Calculated properties

Formula	System	Functional	Remark	Result
Si(100)-(2×1) with 0.5 ML OH and 0.5 ML H (one of each on every dimer, OH all on one side of the row)	band of the torsion of CH3 bonded to C (mixed with the skeletal bend at Hf bonded to three N and O; skeletal bend at N bonded to two C and Hf; one mode per cell) at the reacting site after the step O-H* + Hf(NEtMe)4 → O-Hf(NEtMe)3* + HNEtMe, 1.2 nm² supercell	DFT-PBEsol	not checked against measurements; the product may have lower forms; rough, from few k-points	infrared band strength per cell, summed over the two in-plane axes 11 km/mol
Ge(110) covered with hydrogen except at the reacting site	band of the rock of SiH3 bonded to Ge (2 modes per cell) at the reacting site before the step SiH3* → SiH* + H2(g) (at two bonded surface atoms (Ge-SiH3 and Ge-H)), 1.4 nm² supercell	DFT-PBEsol	not checked against measurements	IR intensity per cell with the field normal to the surface 1.8 km/mol
(0001) face of beta-Si3N4 carrying 6.0 NH2 sites and 6.0 NH sites per nm²	band of the bend of NH bonded to two Si (the lower in wavenumber of 2 such; one mode per cell) at the reacting site after the step N-H* + SiH2I2 → N-SiH2I* + HI, 1.5 nm² supercell	r²SCAN+rVV10	not checked against measurements; the product may have lower forms	IR intensity per cell with the field normal to the surface 0.0 km/mol
amorphous SiO2 with 4.1 OH per nm²	band of the Si-H stretch of SiH bonded to two Cl and O (one mode per cell) at the reacting site after the step O-H* + SiHCl3 → O-SiHCl2* + HCl, 1.5 nm² cell	r²SCAN+rVV10	not checked against measurements; one small patch, and a learned potential made the glass; the product may have lower forms	IR intensity per cell with the field normal to the surface 12 km/mol